Crystal	Symmetry	Case	Theory	Result
orthorhombic Ru2Si	#62	free-standing [010] NW (diameter 0.93 nm), 21 atoms per repeat, as Ru14Si7	r2SCAN	bond deficit of the ideal cut normalised to the bulk bond count (r_cut = 2.94 Å) 28 %; fraction of undercoordinated atoms in the ideal bulk-cut structure 76 %
tetragonal Al3Ru2	#139	free-standing [110] NW (diameter 1.09 nm), 30 atoms per repeat, as Al18Ru12	r2SCAN	bond deficit of the ideal cut normalised to the bulk bond count (r_cut = 3.18 Å) 25 %; fraction of undercoordinated atoms in the ideal bulk-cut structure 77 %
orthorhombic iridium monosilicide (IrSi)	#62	free-standing [010] NW (diameter 1.05 nm), 20 atoms per repeat, as Ir10Si10	r2SCAN	bond deficit of the ideal cut normalised to the bulk bond count (r_cut = 2.89 Å) 24 %; fraction of undercoordinated atoms in the ideal bulk-cut structure 65 %
orthorhombic titanium monosilicide (TiSi)	#62	free-standing [100] NW (diameter 1.02 nm), 36 atoms per repeat, as Ti18Si18	r2SCAN	bond deficit of the ideal cut normalised to the bulk bond count (r_cut = 3.08 Å) 24 %; fraction of undercoordinated atoms in the ideal bulk-cut structure 67 %
HfN	Fm-3m	free-standing 1.28 nm diameter [110] nanowire, 36 atoms per repeat, as Hf18N18	r2SCAN	bond deficit of the ideal cut normalised to the bulk bond count (r_cut = 2.7 Å) 17 %; fraction of undercoordinated atoms in the ideal bulk-cut structure 50 %